At the r2SCAN+rVV10 with HSE06 band edges level, the rhombohedral Al₂O₃(0001)/PbS(111) interface shows a ΔE_v (Al₂O₃ relative to PbS) of -3.99 eV and a ΔE_c (Al₂O₃ relative to PbS) of 3.76 eV.
According to r2SCAN+rVV10 with HSE06 band edges, the HfS₂(0001)/Sr₂PdO₃(001) interface has a ΔE_v (HfS₂ relative to Sr₂PdO₃) of -0.216 eV and a ΔE_c (HfS₂ relative to Sr₂PdO₃) of -0.400 eV.
According to r2SCAN+rVV10 with HSE06 band edges, Fm-3m PbS(100) on Pnma SrHfO3(101), fit 2 has a ΔE_v (PbS relative to SrHfO₃) of 2.85 eV and a ΔE_c (PbS relative to SrHfO₃) of -2.45 eV.
At the r2SCAN+rVV10 with HSE06 band edges level, the Cu₂CdSiTe₄(001)/ZnTe(100) interface shows a ΔE_v (Cu₂CdSiTe₄ relative to ZnTe) of -0.332 eV and a ΔE_c (Cu₂CdSiTe₄ relative to ZnTe) of -1.23 eV.
At the r2SCAN+rVV10 with HSE06 band edges level, the Cu₂SiS₃(010)/InAs(110) interface shows a ΔE_v (Cu₂SiS₃ relative to InAs) of -0.355 eV and a ΔE_c (Cu₂SiS₃ relative to InAs) of 1.86 eV.
According to r2SCAN+rVV10 with HSE06 band edges, the CaCrO₄(100)/SnO₂(100) interface has a ΔE_v (CaCrO₄ relative to SnO₂) of -0.286 eV and a ΔE_c (CaCrO₄ relative to SnO₂) of 0.420 eV.
At the r2SCAN+rVV10 with HSE06 band edges level, the SnF₄(001)/LaSeF(10-10) interface shows a ΔE_v (SnF₄ relative to LaSeF) of -5.10 eV and a ΔE_c (SnF₄ relative to LaSeF) of -2.00 eV.
At the r2SCAN+rVV10 with HSE06 band edges level, the MgMoO₄(110)/AlAs(110) interface shows a ΔE_v (MgMoO₄ relative to AlAs) of -4.05 eV and a ΔE_c (MgMoO₄ relative to AlAs) of -0.913 eV.
At the r2SCAN+rVV10 with HSE06 band edges level, the AgAlS₂(101)/TlInSe₂(211) interface shows a ΔE_v (AgAlS₂ relative to TlInSe₂) of -0.871 eV and a ΔE_c (AgAlS₂ relative to TlInSe₂) of 1.37 eV.
At the r2SCAN+rVV10 with HSE06 band edges level, the Ca₂Si(011)/Cu₂O(110) interface shows a ΔE_v (Ca₂Si relative to Cu₂O) of 1.43 eV and a ΔE_c (Ca₂Si relative to Cu₂O) of 0.156 eV.
According to r2SCAN+rVV10 with HSE06 band edges, the Si(111)/BaTe₂(112) interface has a ΔE_v (Si relative to BaTe₂) of 0.315 eV and a ΔE_c (Si relative to BaTe₂) of 0.351 eV.
At the r2SCAN+rVV10 with HSE06 band edges level, the Cs₂S(101)/Bi₂Se₃(0001) interface shows a ΔE_v (Cs₂S relative to Bi₂Se₃) of 0.770 eV and a ΔE_c (Cs₂S relative to Bi₂Se₃) of 3.77 eV.
According to r2SCAN+rVV10 with HSE06 band edges, the CdCN₂(11-20)/RuP₂(010) interface, fit 2 has a ΔE_v (CdCN₂ relative to RuP₂) of -1.13 eV and a ΔE_c (CdCN₂ relative to RuP₂) of 1.42 eV.
At the r2SCAN+rVV10 with HSE06 band edges level, the Al₄CO₄(110)/Ag₂SO₄(001) interface shows a ΔE_v (Al₄CO₄ relative to Ag₂SO₄) of -0.125 eV and a ΔE_c (Al₄CO₄ relative to Ag₂SO₄) of 1.92 eV.
According to r2SCAN+rVV10 with HSE06 band edges, the CuInO₂(01-12)/HfS₂(0001) interface has a ΔE_v (CuInO₂ relative to HfS₂) of 0.683 eV and a ΔE_c (CuInO₂ relative to HfS₂) of 0.523 eV.
According to r2SCAN+rVV10 with HSE06 band edges, the La₂SiO₅(100)/SrO(100) interface has a ΔE_v (La₂SiO₅ relative to SrO) of -1.23 eV and a ΔE_c (La₂SiO₅ relative to SrO) of 0.234 eV.
According to r2SCAN+rVV10 with HSE06 band edges, the KO(110)/Ge(110) interface has a ΔE_v (KO relative to Ge) of -2.38 eV and a ΔE_c (KO relative to Ge) of 1.18 eV.
At the r2SCAN+rVV10 with HSE06 band edges level, the BaZrO₃(100)/Ge(110) interface, fit 4 shows a ΔE_v (BaZrO₃ relative to Ge) of -2.72 eV and a ΔE_c (BaZrO₃ relative to Ge) of 1.29 eV.
At the r2SCAN+rVV10 with HSE06 band edges level, the RuSi(100)/Si(111) interface, fit 2 shows a ΔE_v (RuSi relative to Si) of 0.515 eV and a ΔE_c (RuSi relative to Si) of 0.0960 eV.
At the r2SCAN+rVV10 with HSE06 band edges level, the ThO₂(111)/PrSF(001) interface (remark: 4f levels left out) shows a ΔE_v (ThO₂ relative to PrSF) of -0.762 eV and a ΔE_c (ThO₂ relative to PrSF) of 3.19 eV.
According to r2SCAN+rVV10 with HSE06 band edges, P3121 GeO2(10-11) on C2/m HgCdO2(11-1) has a ΔE_v (GeO₂ relative to HgCdO₂) of -2.14 eV and a ΔE_c (GeO₂ relative to HgCdO₂) of 1.44 eV.
At the r2SCAN+rVV10 with HSE06 band edges level, the InS(010)/In₆S₇(001) interface shows a ΔE_v (InS relative to In₆S₇) of -0.357 eV and a ΔE_c (InS relative to In₆S₇) of 0.825 eV.
According to r2SCAN+rVV10 with HSE06 band edges, the YAlO₃(001)/RbSmO₂(10-14) interface (remark: 4f levels left out) has a ΔE_v (YAlO₃ relative to RbSmO₂) of -0.506 eV and a ΔE_c (YAlO₃ relative to RbSmO₂) of 1.96 eV.
According to r2SCAN+rVV10 with HSE06 band edges, the Sr₃SiO₅(110)/Si₂N₂O(100) interface, fit 2 has a ΔE_v (Sr₃SiO₅ relative to Si₂N₂O) of 2.90 eV and a ΔE_c (Sr₃SiO₅ relative to Si₂N₂O) of 1.86 eV.
According to r2SCAN+rVV10 with HSE06 band edges, the Al₅C₃N(0001)/Bi₂MoO₆(110) interface has a ΔE_v (Al₅C₃N relative to Bi₂MoO₆) of 1.99 eV and a ΔE_c (Al₅C₃N relative to Bi₂MoO₆) of 1.24 eV.
At the r2SCAN+rVV10 with HSE06 band edges level, Pnma Sb2Se3(100) on P4/nmm BiOCl(001) shows a ΔE_v (Sb₂Se₃ relative to BiOCl) of 2.70 eV and a ΔE_c (Sb₂Se₃ relative to BiOCl) of 0.682 eV.
According to r2SCAN+rVV10 with HSE06 band edges, the Bi₂OS₂(001)/GaP(100) interface has a ΔE_v (Bi₂OS₂ relative to GaP) of -0.662 eV and a ΔE_c (Bi₂OS₂ relative to GaP) of -1.93 eV.
According to r2SCAN+rVV10 with HSE06 band edges, the CdCN₂(01-12)/FeP₂(010) interface has a ΔE_v (CdCN₂ relative to FeP₂) of -0.934 eV and a ΔE_c (CdCN₂ relative to FeP₂) of 1.05 eV.
At the r2SCAN+rVV10 with HSE06 band edges level, P63/mmc BN(0001) on P4bm Ba2TiSi2O8(100) shows a ΔE_v (BN relative to Ba₂TiSi₂O₈) of 2.53 eV and a ΔE_c (BN relative to Ba₂TiSi₂O₈) of 2.19 eV.
At the r2SCAN+rVV10 with HSE06 band edges level, P21/m V2O5(001) on C2/c BeP2(11-1) shows a ΔE_v (V₂O₅ relative to BeP₂) of -2.26 eV and a ΔE_c (V₂O₅ relative to BeP₂) of -0.975 eV.
According to r2SCAN+rVV10 with HSE06 band edges, the BiOF(001)/LiAlSi(100) interface has a ΔE_v (BiOF relative to LiAlSi) of -4.08 eV and a ΔE_c (BiOF relative to LiAlSi) of -0.345 eV.
At the r2SCAN+rVV10 with HSE06 band edges level, the BaMg₂Bi₂(0001)/rhombohedral Al₂O₃(0001) interface shows a ΔE_v (BaMg₂Bi₂ relative to Al₂O₃) of 4.95 eV and a ΔE_c (BaMg₂Bi₂ relative to Al₂O₃) of -2.67 eV.